Relaxed structures from a DFT study of the Ga vacancy at the Ga core of the 30° Shockley partial in GaP (F-43m)

They can include metastable forms and reference structures, such as a clean host or a free molecule. Learned potentials proposed many of the starting structures, and made any amorphous part.

The defect in the perfect supercell (Ga287P288, charge +1, net moment 2 μB), relaxed in r2SCAN:
575
Lattice="20.0321 -18.8864 0 20.0321 18.8864 0 0 0 15.4207" pbc="T T T"
Ga 18.918 -15.738 1.925
P 18.919 -13.376 1.924
P 25.595 -13.376 1.924
Ga 14.467 -12.592 1.924
Ga 21.145 -12.589 1.925
P 14.467 -10.23 1.924
P 21.146 -10.227 1.924
P 27.823 -10.227 1.924
Ga 10.014 -9.445 1.925
Ga 16.693 -9.443 1.925
Ga 23.373 -9.441 1.924
Ga 30.048 -9.439 1.921
P 10.014 -7.082 1.924
P 16.693 -7.081 1.924
P 23.377 -7.08 1.921
P 30.047 -7.078 1.924
Ga 12.24 -6.296 1.925
Ga 18.919 -6.293 1.925
Ga 25.606 -6.293 1.921
Ga 32.272 -6.295 1.889
P 5.562 -3.934 1.924
P 12.24 -3.933 1.924
P 18.918 -3.932 1.924
P 25.597 -3.933 1.923
P 32.271 -3.934 1.923
Ga 34.495 -3.151 1.921
Ga 7.788 -3.147 1.925
Ga 14.465 -3.147 1.925
Ga 21.143 -3.146 1.924
Ga 27.823 -3.15 1.923
P 1.111 -0.785 1.924
P 7.788 -0.786 1.924
P 14.465 -0.784 1.924
P 21.143 -0.784 1.924
P 27.821 -0.788 1.923
P 34.498 -0.788 1.924
Ga 3.336 0.001 1.924
Ga 10.013 0.001 1.924
Ga 16.69 0.003 1.925
Ga 23.369 0.001 1.924
Ga 30.049 -0.013 1.92
Ga 36.723 0 1.924
P 3.337 2.362 1.924
P 10.014 2.363 1.924
P 16.69 2.366 1.925
P 23.368 2.363 1.924
P 30.049 2.353 1.92
P 36.725 2.362 1.924
Ga 5.562 3.149 1.925
Ga 25.594 3.148 1.924
Ga 32.273 3.143 1.924
Ga 12.239 3.15 1.924
Ga 18.916 3.151 1.925
P 12.238 5.512 1.923
P 18.915 5.513 1.924
P 25.594 5.509 1.924
P 32.273 5.506 1.923
Ga 7.788 6.298 1.925
Ga 14.459 6.306 1.918
Ga 21.141 6.298 1.925
Ga 27.82 6.293 1.924
P 14.458 8.673 1.915
P 21.141 8.659 1.924
P 27.82 8.655 1.924
Ga 16.684 9.45 1.92
Ga 23.367 9.444 1.925
P 16.677 11.809 1.915
P 23.366 11.805 1.924
Ga 18.907 12.595 1.918
Ga 25.593 12.591 1.925
P 18.916 14.955 1.923
Ga 21.142 15.74 1.924
P 15.574 5.519 3.849
P 17.799 8.662 3.85
Ga 13.349 9.449 3.848
P 13.35 11.808 3.842
P 20.021 11.807 3.849
Ga 15.573 12.593 3.848
P 20.031 -16.524 3.852
Ga 22.256 -15.737 3.852
P 15.58 -13.377 3.852
P 22.257 -13.376 3.852
Ga 17.806 -12.59 3.852
Ga 24.482 -12.59 3.852
P 11.128 -10.231 3.851
P 17.806 -10.228 3.852
P 24.483 -10.228 3.852
Ga 13.354 -9.444 3.852
Ga 20.032 -9.441 3.852
Ga 26.709 -9.442 3.852
P 13.354 -7.081 3.852
P 20.034 -7.08 3.851
P 26.71 -7.081 3.852
Ga 8.9 -6.296 3.853
Ga 15.58 -6.294 3.852
Ga 22.261 -6.294 3.851
Ga 28.935 -6.295 3.851
P 8.901 -3.934 3.852
P 15.579 -3.932 3.852
P 22.257 -3.932 3.851
P 28.934 -3.933 3.852
P 35.609 -3.932 3.85
Ga 4.448 -3.147 3.852
Ga 11.126 -3.147 3.852
Ga 17.804 -3.145 3.853
Ga 24.483 -3.147 3.852
Ga 31.159 -3.15 3.85
P 4.449 -0.786 3.852
P 11.127 -0.785 3.852
P 17.804 -0.782 3.852
P 24.483 -0.786 3.851
P 31.161 -0.788 3.852
P 37.836 -0.785 3.852
Ga -0.003 0.001 3.852
Ga 6.675 0.001 3.852
Ga 13.352 0.002 3.852
Ga 20.03 0.003 3.853
Ga 26.709 -0.001 3.852
Ga 33.386 -0.001 3.851
P 6.675 2.362 3.852
P 13.351 2.364 3.852
P 20.029 2.365 3.852
P 26.708 2.361 3.851
P 33.386 2.361 3.852
Ga 8.9 3.149 3.852
Ga 22.255 3.15 3.853
Ga 28.935 3.142 3.85
Ga 35.612 3.148 3.852
Ga 15.575 3.154 3.85
P 8.901 5.511 3.852
P 22.254 5.511 3.852
P 28.935 5.505 3.85
Ga 11.126 6.299 3.852
Ga 17.801 6.3 3.851
Ga 24.48 6.296 3.853
Ga 31.16 6.293 3.852
P 11.126 8.66 3.851
P 24.48 8.657 3.852
Ga 20.026 9.447 3.851
Ga 26.706 9.442 3.853
P 26.706 11.804 3.852
Ga 22.25 12.593 3.85
P 22.254 14.954 3.851
Ga 17.802 15.74 3.851
Ga 18.918 -15.737 5.78
P 18.918 -13.376 5.779
P 25.595 -13.376 5.779
Ga 14.467 -12.591 5.78
Ga 21.144 -12.589 5.78
P 14.467 -10.229 5.779
P 21.145 -10.228 5.779
P 27.821 -10.228 5.779
Ga 10.014 -9.445 5.78
Ga 16.693 -9.442 5.78
Ga 23.37 -9.442 5.78
P 10.014 -7.083 5.779
P 16.695 -7.08 5.779
P 23.371 -7.081 5.779
P 30.046 -7.08 5.779
Ga 12.24 -6.295 5.78
Ga 18.921 -6.293 5.78
Ga 25.596 -6.294 5.78
Ga 32.268 -6.292 5.78
P 5.561 -3.934 5.779
P 12.24 -3.933 5.779
P 18.918 -3.932 5.779
P 25.596 -3.933 5.779
P 32.272 -3.932 5.779
Ga 7.787 -3.148 5.78
Ga 14.465 -3.146 5.78
Ga 21.144 -3.146 5.78
Ga 27.821 -3.148 5.779
Ga 34.498 -3.148 5.779
P 1.111 -0.785 5.779
P 7.788 -0.786 5.779
P 14.465 -0.784 5.779
P 21.144 -0.785 5.779
P 27.821 -0.786 5.779
P 34.498 -0.786 5.779
Ga 3.336 0.001 5.78
Ga 10.013 0.001 5.78
Ga 16.689 0.005 5.78
Ga 23.37 0.001 5.78
Ga 30.047 -0.002 5.779
Ga 36.724 0 5.779
P 3.337 2.362 5.779
P 10.013 2.363 5.779
P 16.688 2.37 5.78
P 23.369 2.362 5.779
P 30.048 2.36 5.779
P 36.724 2.362 5.779
Ga 5.562 3.149 5.78
Ga 25.595 3.147 5.78
Ga 32.273 3.147 5.779
Ga 12.238 3.15 5.78
Ga 18.915 3.152 5.78
P 12.238 5.512 5.779
P 18.913 5.515 5.78
P 25.595 5.509 5.779
P 32.273 5.509 5.779
Ga 7.788 6.297 5.78
Ga 14.461 6.301 5.78
Ga 21.14 6.299 5.78
Ga 27.821 6.291 5.78
P 14.462 8.664 5.78
P 21.138 8.66 5.779
P 27.821 8.654 5.779
Ga 10.015 9.445 5.78
Ga 16.687 9.447 5.78
Ga 23.365 9.445 5.78
P 16.686 11.808 5.779
P 23.362 11.806 5.779
Ga 18.912 12.594 5.78
Ga 25.59 12.591 5.78
P 18.916 14.955 5.779
Ga 21.142 15.74 5.779
P 20.031 -16.524 7.707
Ga 22.256 -15.737 7.707
P 15.58 -13.377 7.707
P 22.257 -13.376 7.707
Ga 17.806 -12.59 7.707
Ga 24.482 -12.589 7.707
P 11.128 -10.231 7.707
P 17.807 -10.228 7.707
P 24.483 -10.228 7.707
Ga 13.354 -9.444 7.707
Ga 20.033 -9.441 7.708
Ga 26.709 -9.442 7.708
P 13.354 -7.081 7.707
P 20.034 -7.08 7.708
P 26.71 -7.081 7.707
Ga 8.9 -6.296 7.707
Ga 15.58 -6.294 7.707
Ga 22.261 -6.293 7.709
Ga 28.935 -6.294 7.709
P 8.901 -3.934 7.707
P 15.579 -3.932 7.707
P 22.257 -3.932 7.707
P 28.934 -3.933 7.707
P 35.609 -3.932 7.708
Ga 4.449 -3.147 7.707
Ga 11.126 -3.147 7.707
Ga 17.804 -3.145 7.707
Ga 24.483 -3.147 7.708
Ga 31.159 -3.15 7.708
P 4.449 -0.786 7.707
P 11.127 -0.785 7.707
P 17.804 -0.782 7.706
P 24.483 -0.786 7.707
P 31.161 -0.788 7.706
P 37.836 -0.785 7.707
Ga -0.002 0.001 7.707
Ga 6.675 0.001 7.707
Ga 13.352 0.002 7.707
Ga 20.03 0.003 7.707
Ga 26.709 -0.001 7.707
Ga 33.386 -0.001 7.708
P 6.675 2.362 7.707
P 13.351 2.364 7.707
P 20.029 2.364 7.706
P 26.708 2.361 7.707
P 33.386 2.361 7.707
Ga 8.9 3.149 7.707
Ga 22.255 3.149 7.707
Ga 28.935 3.142 7.709
Ga 35.612 3.148 7.707
Ga 15.575 3.155 7.709
P 8.901 5.511 7.707
P 15.574 5.52 7.71
P 22.255 5.511 7.706
P 28.935 5.505 7.708
Ga 11.126 6.299 7.708
Ga 17.801 6.301 7.709
Ga 24.481 6.296 7.707
Ga 31.16 6.293 7.707
P 11.126 8.66 7.708
P 17.799 8.663 7.709
P 24.48 8.657 7.706
Ga 13.349 9.45 7.712
Ga 20.026 9.447 7.709
Ga 26.707 9.442 7.707
P 13.35 11.809 7.716
P 20.021 11.807 7.71
P 26.706 11.804 7.706
Ga 15.573 12.593 7.712
Ga 22.25 12.593 7.709
P 22.255 14.954 7.707
Ga 17.802 15.74 7.708
Ga 18.918 -15.738 9.635
P 18.919 -13.376 9.635
P 25.596 -13.376 9.634
Ga 14.466 -12.592 9.635
Ga 21.145 -12.589 9.635
P 14.467 -10.23 9.635
P 21.146 -10.227 9.635
P 27.823 -10.227 9.635
Ga 10.014 -9.444 9.635
Ga 16.693 -9.443 9.635
Ga 23.373 -9.441 9.636
Ga 30.048 -9.438 9.638
P 10.014 -7.082 9.634
P 16.693 -7.081 9.635
P 23.377 -7.08 9.637
P 30.047 -7.078 9.635
Ga 12.24 -6.296 9.635
Ga 18.919 -6.293 9.635
Ga 25.606 -6.293 9.638
P 5.562 -3.934 9.634
P 12.24 -3.933 9.634
P 18.918 -3.931 9.634
P 25.597 -3.933 9.635
P 32.27 -3.933 9.634
Ga 34.495 -3.151 9.639
Ga 7.788 -3.147 9.635
Ga 14.465 -3.147 9.635
Ga 21.144 -3.146 9.635
Ga 27.823 -3.149 9.636
P 1.111 -0.785 9.634
P 7.788 -0.785 9.634
P 14.465 -0.784 9.634
P 21.143 -0.784 9.634
P 27.821 -0.788 9.635
P 34.498 -0.788 9.634
Ga 3.336 0.001 9.635
Ga 10.013 0.001 9.635
Ga 16.691 0.003 9.635
Ga 23.369 0.001 9.635
Ga 30.049 -0.013 9.638
Ga 36.723 0 9.635
P 3.337 2.363 9.634
P 10.014 2.364 9.635
P 16.69 2.366 9.634
P 23.368 2.363 9.634
P 30.049 2.353 9.638
P 36.725 2.362 9.634
Ga 5.562 3.149 9.635
Ga 25.594 3.148 9.635
Ga 32.273 3.144 9.635
Ga 12.239 3.15 9.635
Ga 18.916 3.151 9.635
P 12.238 5.513 9.635
P 18.916 5.513 9.635
P 25.594 5.509 9.634
P 32.273 5.507 9.635
Ga 7.789 6.298 9.635
Ga 14.459 6.306 9.642
Ga 21.142 6.298 9.635
Ga 27.82 6.293 9.635
P 14.457 8.674 9.645
P 21.141 8.659 9.634
P 27.82 8.655 9.634
Ga 16.684 9.45 9.64
Ga 23.367 9.444 9.635
P 16.676 11.809 9.644
P 23.366 11.805 9.634
Ga 18.907 12.595 9.642
Ga 25.593 12.591 9.634
P 18.916 14.955 9.635
Ga 21.142 15.74 9.635
Ga 32.272 -6.294 9.671
P 20.031 -16.524 11.562
Ga 22.257 -15.737 11.563
P 15.579 -13.379 11.562
P 22.259 -13.375 11.562
Ga 17.805 -12.591 11.562
Ga 24.485 -12.588 11.563
P 11.127 -10.231 11.562
P 17.806 -10.229 11.562
P 24.487 -10.226 11.563
Ga 13.353 -9.444 11.562
Ga 20.032 -9.442 11.563
Ga 26.715 -9.438 11.565
P 13.353 -7.082 11.562
P 20.033 -7.08 11.562
P 26.724 -7.079 11.568
Ga 8.9 -6.296 11.562
Ga 15.579 -6.295 11.562
Ga 22.26 -6.294 11.563
Ga 28.968 -6.295 11.583
P 8.901 -3.934 11.562
P 15.579 -3.932 11.562
P 22.257 -3.932 11.562
P 28.936 -3.934 11.56
P 35.611 -3.932 11.564
Ga 31.173 -3.185 11.586
Ga 4.449 -3.147 11.562
Ga 11.127 -3.147 11.562
Ga 17.804 -3.145 11.562
Ga 24.483 -3.147 11.563
P 4.45 -0.785 11.562
P 11.127 -0.785 11.562
P 17.804 -0.783 11.562
P 24.482 -0.786 11.562
P 31.164 -0.804 11.569
P 37.837 -0.786 11.562
Ga -0.002 0.001 11.563
Ga 6.675 0.001 11.562
Ga 13.352 0.002 11.562
Ga 20.03 0.002 11.562
Ga 26.709 -0.001 11.563
Ga 33.384 -0.009 11.564
P 6.676 2.363 11.562
P 13.352 2.364 11.562
P 20.029 2.364 11.562
P 26.707 2.361 11.562
P 33.385 2.356 11.563
Ga 8.901 3.15 11.563
Ga 22.255 3.149 11.562
Ga 28.934 3.143 11.563
Ga 35.611 3.144 11.562
Ga 15.577 3.151 11.562
P 8.902 5.512 11.562
P 15.577 5.514 11.563
P 22.255 5.511 11.562
P 28.934 5.506 11.562
Ga 11.127 6.3 11.564
Ga 17.803 6.3 11.563
Ga 24.481 6.296 11.562
Ga 31.159 6.293 11.562
P 11.127 8.659 11.564
P 17.802 8.661 11.563
P 24.48 8.658 11.562
Ga 20.027 9.446 11.563
Ga 26.706 9.442 11.562
Ga 13.339 9.479 11.583
P 13.321 11.831 11.614
P 20.028 11.807 11.563
P 26.706 11.804 11.562
Ga 15.542 12.594 11.582
Ga 22.254 12.593 11.562
P 22.256 14.954 11.562
Ga 17.802 15.739 11.563
Ga 18.916 -15.742 13.49
P 18.917 -13.379 13.49
P 25.6 -13.37 13.49
Ga 14.466 -12.593 13.49
Ga 21.144 -12.591 13.49
P 14.467 -10.23 13.49
P 21.145 -10.228 13.49
P 27.833 -10.215 13.49
Ga 10.014 -9.445 13.49
Ga 16.692 -9.443 13.49
Ga 23.372 -9.441 13.49
Ga 30.069 -9.408 13.49
P 10.014 -7.082 13.49
P 16.693 -7.081 13.49
P 23.374 -7.08 13.49
P 30.111 -7.056 13.489
Ga 12.24 -6.296 13.49
Ga 18.919 -6.294 13.49
Ga 25.603 -6.295 13.49
P 32.273 -4.016 13.489
P 5.562 -3.934 13.489
P 12.24 -3.933 13.49
P 18.917 -3.932 13.49
P 25.597 -3.933 13.49
Ga 27.825 -3.152 13.49
Ga 34.469 -3.183 13.49
Ga 7.788 -3.148 13.49
Ga 14.465 -3.147 13.49
Ga 21.143 -3.146 13.49
P 1.112 -0.784 13.489
P 7.788 -0.785 13.49
P 14.465 -0.784 13.49
P 21.143 -0.784 13.49
P 27.821 -0.789 13.489
P 34.49 -0.803 13.489
Ga 3.338 0.002 13.49
Ga 10.014 0.001 13.49
Ga 16.691 0.003 13.49
Ga 23.369 0.001 13.49
Ga 30.049 -0.01 13.49
Ga 36.719 -0.011 13.49
P 3.339 2.365 13.49
P 10.014 2.363 13.49
P 16.69 2.365 13.49
P 23.368 2.363 13.49
P 30.048 2.355 13.49
P 36.721 2.355 13.49
Ga 12.239 3.15 13.49
Ga 25.594 3.148 13.49
Ga 32.272 3.143 13.49
Ga 5.566 3.152 13.49
Ga 18.916 3.151 13.49
P 12.239 5.512 13.49
P 18.916 5.512 13.49
P 25.594 5.509 13.49
P 32.273 5.506 13.49
Ga 7.797 6.304 13.49
Ga 14.463 6.301 13.49
Ga 21.142 6.298 13.49
Ga 27.82 6.293 13.49
P 14.463 8.661 13.49
P 21.141 8.659 13.49
P 27.82 8.655 13.49
Ga 16.686 9.45 13.49
Ga 23.367 9.444 13.49
P 16.689 11.81 13.49
P 23.367 11.806 13.489
Ga 18.913 12.594 13.49
Ga 25.593 12.591 13.49
P 18.918 14.955 13.489
Ga 21.143 15.741 13.49
P 20.031 -16.524 15.417
Ga 22.257 -15.737 15.417
P 15.579 -13.379 15.417
P 22.258 -13.375 15.417
Ga 17.805 -12.591 15.418
Ga 24.485 -12.588 15.418
P 11.127 -10.231 15.417
P 17.806 -10.229 15.417
P 24.487 -10.226 15.417
Ga 13.353 -9.444 15.418
Ga 20.032 -9.442 15.418
Ga 26.715 -9.438 15.416
P 13.353 -7.082 15.417
P 20.033 -7.08 15.417
P 26.725 -7.079 15.411
Ga 8.9 -6.296 15.418
Ga 15.579 -6.295 15.418
Ga 22.26 -6.294 15.417
Ga 28.969 -6.295 15.397
P 8.901 -3.934 15.417
P 15.579 -3.933 15.417
P 22.257 -3.932 15.417
P 28.936 -3.934 15.418
P 35.611 -3.933 15.415
Ga 31.174 -3.186 15.393
Ga 4.449 -3.147 15.418
Ga 11.126 -3.147 15.418
Ga 17.804 -3.145 15.418
Ga 24.483 -3.147 15.417
P 4.45 -0.785 15.417
P 11.127 -0.785 15.417
P 17.804 -0.783 15.418
P 24.482 -0.786 15.417
P 31.165 -0.805 15.41
P 37.837 -0.786 15.417
Ga -0.002 0.001 15.417
Ga 6.675 0.001 15.418
Ga 13.352 0.001 15.418
Ga 20.03 0.002 15.418
Ga 26.708 -0.001 15.417
Ga 33.384 -0.009 15.415
P 6.676 2.363 15.417
P 13.352 2.364 15.417
P 20.029 2.364 15.418
P 26.707 2.361 15.417
P 33.385 2.356 15.416
Ga 8.901 3.15 15.417
Ga 22.255 3.149 15.418
Ga 28.934 3.143 15.417
Ga 35.611 3.144 15.417
Ga 15.577 3.151 15.418
P 8.902 5.512 15.418
P 15.577 5.514 15.417
P 22.255 5.511 15.418
P 28.934 5.506 15.417
Ga 11.127 6.299 15.417
Ga 17.802 6.3 15.418
Ga 24.48 6.296 15.418
Ga 31.159 6.293 15.418
P 11.128 8.659 15.415
P 17.802 8.661 15.416
P 24.48 8.658 15.417
Ga 20.027 9.446 15.418
Ga 26.706 9.442 15.418
Ga 13.339 9.478 15.398
P 13.322 11.83 15.366
P 20.027 11.807 15.416
P 26.706 11.804 15.417
Ga 15.543 12.593 15.399
Ga 22.253 12.593 15.418
P 22.256 14.954 15.417
Ga 17.802 15.739 15.416
